DFT results

## silanol-terminated SiO2(101) in the α-cristobalite structure, αOH = 4.9 OH/nm² (single silanols only), reaction B-O-H* + HfCl4 → B-O-HfCl3* + HCl (next cycle's ligand exchange; following O-H* + BCl3 → O-BCl2* + HCl and then O-BCl2* + H2O → O-BCl(OH)* + HCl and then O-BCl(OH)* + H2O → O-B(OH)2* + HCl; the grafted B is bonded to one O of the surface), in-plane supercell area 1.63 nm²
r²SCAN+rVV10 results
qB(reacting O, TS): -1.48 e
qB(reacting H, TS): 0.48 e
qB(reacting Hf, TS): 2.56 e
qB(reacting Cl, TS): -0.50 e

## amorphous In-Zn oxide (In:Zn = 1:5), O atom (neighbours Zn at 1.97 Å (which has 3 O), Zn at 1.97 Å (4 O), Zn at 2.11 Å (4 O), In at 2.15 Å (5 O); 3.37 Å from the defect) at an O vacancy (charge +1; the missing O was bonded to 1 In and 3 Zn; nearest metals Zn at 1.7 Å, Zn at 2.3 Å, Zn at 2.4 Å, In at 2.6 Å and Zn at 3.3 Å)
LAK on r²SCAN geometries results
remark: a learned potential made the glass; this form is never the stable one in HSE06
s-channel spin population in the atom's projector augmented-wave sphere: 0.006 electrons
p-orbital spin population in the atom's PAW sphere: 0.071 electrons

## Cl on O's site in amorphous InGaZnO4 (cooled at 3 K/ps)
HSE06 hybrid DFT results
remark: a learned potential made the glass; not checked against measurements
standard deviation over sites of the reaction energy for filling the O vacancy from ½Cl2 (charge 0 when empty, +1 when filled, Fermi level at the CBM): 0.58 eV
standard deviation over sites of the reaction energy for filling the O vacancy from ½Cl2 (charge +2 when empty, +1 when filled, Fermi level at the CBM): 0.72 eV

## isolated neutral S–W atom pair, lowest state found, referenced to the free atoms
scalar-relativistic r²SCAN results
remark: not checked against measurements; lacks spin-orbit coupling, which matters here
two-body interaction energy at 0.9 Å separation: 199.4 eV
two-body interaction energy at 1 Å separation: 124.1 eV
two-body interaction energy at 1.1 Å separation: 78.95 eV
two-body interaction energy at 1.2 Å separation: 49.95 eV
two-body interaction energy at 1.3 Å separation: 30.11 eV
two-body interaction energy at 1.4 Å separation: 16.98 eV

## NbC [Fm-3m], Cu migration by the vacancy mechanism, on C's site, paired with a vacancy of C, rich limits set by the pure elements or spontaneous vacancies, ignoring other compounds
optB86b-vdW on r²SCAN geometries results
remark: the same calculation in r2SCAN missed its lab check; diffusion in real samples may be far faster
diffusion activation energy at the equilibrium vacancy concentration under Nb-rich conditions: 2.74 eV
diffusion activation energy at the equilibrium vacancy concentration under C-rich conditions: 2.87 eV

## 4H-SiC [P63mc], Ta at an interstitial site, 4H polytype, charge 0, spin 1/2, about C3v symmetry, nucleus: Si with 4 C at 1.86 to 1.88 Å, 4.98 Å from the atom with the most spin, mean of 3 alike
HSE06 hybrid DFT results
remark: the isotropic part lacks core polarization
smallest-magnitude principal value of the ²⁹Si hyperfine tensor: -9.22 MHz
intermediate-magnitude principal value of the ²⁹Si hyperfine tensor: -9.25 MHz
largest-magnitude principal value of the ²⁹Si hyperfine tensor: -10.6 MHz

## isolated neutral Li–Ru atom pair, lowest state found, referenced to the free atoms
scalar-relativistic r²SCAN results
remark: not checked against measurements
two-body interaction energy at 0.35 Å separation: 803.2 eV
two-body interaction energy at 0.4 Å separation: 565.9 eV
two-body interaction energy at 0.45 Å separation: 406.1 eV
two-body interaction energy at 0.5 Å separation: 297.2 eV
two-body interaction energy at 0.6 Å separation: 168.2 eV
two-body interaction energy at 0.7 Å separation: 100.4 eV

## amorphous HfO2 with 6.7 OH per 100 Å² of surface, reaction O-H* + MoOF4 → O-MoOF3* + HF, in-plane cell area 1.19 nm²
HSE06-D3(BJ)//r²SCAN+rVV10 results
remark: not checked against measurements; one patch of a glass that a learned potential made
adsorbed-product state energy with respect to the isolated reactants: -1.58 eV
ΔE_rxn (separated reactants → separated products): -0.94 eV
reaction energy between isolated reactants and isolated products, surface annealed: -1.52 eV
energy of desorption of the volatile product: 0.64 eV

## isolated neutral Zr–Tl atom pair, lowest-energy state found, zero impact parameter, as a function of c.m. collision energy
scalar-relativistic PBE0 results
remark: not checked against measurements
minimum approach distance at an energy of 300 eV: 0.983 Å
minimum approach distance at an energy of 1000 eV: 0.736 Å
minimum approach distance at an energy of 3000 eV: 0.535 Å

## NMe3 adsorbed on bare Ru(0001), coverage 0.99 per nm², intact
r²SCAN+rVV10 results
shortest interfacial N-Ru bond, adsorbate N to substrate Ru: 2.29 Å
largest change in d(C–N) from the free to the adsorbed molecule: 0.027 Å

## bilayer of a-Al2O3 on top of a-In3GaZn2O8, O atom (bonded to 1 H at 0.98 Å, 1 Zn at 1.95 Å and 1 In at 2.16 Å; bonded to the added H; 4.1 Å into the amorphous In3GaZn2O8 from the interface) at an O vacancy with added 2 H (charge +2; 6.0 Å into the amorphous In3GaZn2O8 from the interface) in a stack
PBEsol ΔSCF on HSE06 geometries results
remark: atoms' shifts narrowly missed their lab check; one small model of the interface; includes a wider rearrangement of the stack; the passivant doesn't stay bonded at the defect
change in the same atom's O 1s binding energy on introducing the defect: 2.10 eV
O 1s core-level shift in the initial-state approximation, with respect to the same atom in the absence of the defect: 1.40 eV
final-state component of the O 1s CLS vs. the same atom in the defect-free cell: 0.70 eV

## Al ad-cluster of 5 atoms on Cu(111), putative global minimum, unreacted with the surface
DFT (PBEsol) results
remark: the same calculation in r2SCAN+rVV10 missed its lab check; a larger cell may hold a lower, longer shape
binding energy per atom relative to isolated adatoms (positive = bound): 0.44 eV
ΔE for detaching one adatom to infinite separation on the surface: 0.86 eV
energy per atom relative to the bulk metal: -0.01 eV
per-atom atomisation energy of the adsorbed cluster into gas-phase atoms, leaving the clean slab: 3.82 eV
energy required to break up into separate 3- and 2-atom clusters on the surface: 1.08 eV

## Ge(100)-(2×1), with one OH and one H on each dimer, and every OH on the same side of the row, reaction O-H* + GaMe3 → O-GaMe2* + CH4 (first ligand exchange), 1.28 nm² cell
HSE06-D3(BJ)//r²SCAN+rVV10 results
remark: r2SCAN+rVV10 missed its lab check on barriers
activation barrier from the adsorbed state: 1.01 eV
transition state energy with respect to the isolated reactants: -0.04 eV
reverse barrier from the adsorbed products: 1.48 eV
overall energy barrier including desorption (largest rise from any state to a later one): 1.01 eV

## O-covered Mo(110) (0.50 ML, threefold sites, 2×1), C atom (bonded to 3 H and Al; one of 2 alike) of intact adsorbed AlMe2(OiPr), adsorbed at a surface density of 0.89 × 10¹⁴ per cm²
r²SCAN on r²SCAN+rVV10 geometries results
remark: at best metastable, as a reacted form is lower
Q_Bader of C (ground state): -0.75 e

## amorphous In-Zn oxide (In:Zn = 1:1), Zn atom (neighbours O at 1.87, 1.93 and 2.12 Å; nearest metal In at 2.90 Å; 2.32 Å from the defect) at an O vacancy holding one H (charge 0; as H on metal; the missing O was bonded to 2 In and 2 Zn; nearest metals In at 2.0 Å, Zn at 2.1 Å, In at 2.2 Å, Zn at 2.3 Å and Zn at 3.0 Å)
r2SCAN meta-GGA results
remark: a learned potential made the glass; it may ionize in a larger cell; this form is never the stable one in HSE06
s-channel spin population in the atom's projector augmented-wave sphere: 0.025 electrons
p-orbital spin population in the atom's PAW sphere: 0.038 electrons
local d spin magnetization in the PAW sphere: 0.017 electrons

## an O vacancy in a stack of monoclinic HfO2(001) between TaN(001) electrodes, 1.9 Å from the electrode's outer plane at interface 2, at a site bonded to 2 Hf + 1 Ta, 7.5×10¹³ per cm²
HSE06 hybrid DFT results
remark: one site in one model; includes another atom's leaving its site; unstable Bader basins
electron transfer to the electrode from the defect (QTAIM/Bader), number of electrons: 0.95

## H-saturated Si(100)-2×1 (two H per dimer, one on each Si), band of the antisymmetric deformation of CH3 bonded to N (8 modes per cell) at the reacting site after the step Si-H* + HfCp(NMe2)3 → Si-Hf(C5H5)(NMe2)2* + HNMe2, 1.2 nm² per periodic cell
r²SCAN+rVV10 results
remark: not checked against measurements; this method's intensities are noisy on Si and Ge, and weak ones by twofold or more; the product may have lower forms
integrated IR absorption intensity per cell, polarised along the surface normal: 5.5 km/mol

## wurtzite Ga0.75Sc0.25N doped with 8.33% Al on the cation sites, stress-free, single Ga32Sc12Al4N48 special quasirandom structure, collective polarization reversal through the hexagonal-BN-like intermediate
HSE06 on r²SCAN+rVV10 geometries results
remark: not checked against measurements
ferroelectric switching barrier: 261.1 meV per formula unit

## bare Pt(111) slab, reaction Mo(NMe2)4 → C8H23MoN4* + H* (by C-H scission; Mo(NMe2)4 = tetrakis(dimethylamido)molybdenum), in-plane cell area 1.07 nm²
optB88-vdW//r²SCAN+rVV10 results
remark: not checked against measurements; its electronic state is in doubt
adsorbed-product state energy with respect to the isolated reactants: -3.52 eV

## a-In–Ga–Zn–O with cation ratio In:Ga:Zn = 1:3:2, Ga atom (bonded to 4 O; 3.78 Å from the defect) at an O vacancy (charge +2; the missing O was bonded to 1 In and 2 Ga; nearest metals Ga at 2.2 Å, In at 2.6 Å, Ga at 3.0 Å, Zn at 3.4 Å and In at 3.5 Å)
r2SCAN meta-GGA results
remark: not checked against measurements; a learned potential made the glass; includes a lasting rearrangement of the glass; without the cell's charged background, about 0.2 eV higher per unit of positive charge; with the core hole its sign may differ
initial-state Ga 1s core-level shift (CLS) from the mean Ga binding energy in the defect-free film: -0.11 eV
ΔEB(Ga 1s, initial state) with respect to the same site in the defect-free cell: -0.24 eV

## SiH3CH3(ads) → SiH2CH3(ads) + H(ads) on NiSi(111) with mixed Ni/Si termination
r²SCAN+rVV10//rev-vdW-DF2 results
remark: the same calculation in rev-vdW-DF2 missed its lab check
reaction barrier measured from the adsorbed reactant: 0.12 eV
transition-state energy referenced to the vapor-phase reactant: -0.30 eV

## amorphous Si3N4 with 4.3 NH2 and 4.3 NH per 100 Å² of surface, reaction N-H* + Ta(NtBu)(NMe2)3 → N-Ta(NHtBu)(NMe2)3* (Ta(NtBu)(NMe2)3 = (tert-butylimido)tris(dimethylamido)tantalum), 1.16 nm² slab cell, gas phase at 10 Pa
transition-state theory on r²SCAN+rVV10 results
remark: this method missed its lab check on sticking probabilities; crowded by its periodic images; its edge-sharing tetrahedra may be unusually reactive; one patch of a glass that a learned potential made; the slab has a lower form; with estimated vibrations
log10 of the first-order pre-exponential factor for reaction of the adsorbed species in s⁻¹ at 250 °C: 11.2
log10 of the forward rate constant from the adsorbed state (s⁻¹) at 250 °C: 5.4

## fourth transition state in the aqueous cleavage of the Sn-O bond of Sn(CH3)(OH)2-OSn(OH)2CH3 (a cluster model of a tin-oxo resist) by oxalic acid, 3 further explicit waters, etchant at 1 mol/L, a path on which the metal first binds the new group; at this point: Sn-O breaks
B3LYP-D4/C-PCM results
tin–oxygen separation along the bond to the leaving group: 3.145 Å
imaginary frequency (absolute value): 72 1/cm

## Σ5 (310)[001] symmetric tilt coincidence-site-lattice boundary in CsCl-type IrAl with W occupying the Ir site, Γ = 1/0.85 atoms/nm²
r2SCAN meta-GGA results
remark: not checked against measurements
E_seg,min (from a substitutional site in bulk IrAl, negative if bound): -0.54 eV